## YAg3Zn (space group P21/m)
r2SCAN results
resistivity times mean free path along worst axis: 27.9 ×10⁻¹⁶ Ω m²

## Y2Co3NiP4 (space group P-4m2)
r2SCAN results
resistivity times mean free path along worst axis: 62.8 ×10⁻¹⁶ Ω m²

## Sc2Pd3Si4 (space group Cmce)
r2SCAN results
resistivity times mean free path along worst axis: 23.4 ×10⁻¹⁶ Ω m²

## LaV2Ge2 (space group I4/mmm)
r2SCAN results
resistivity times mean free path along worst axis: 88.0 ×10⁻¹⁶ Ω m²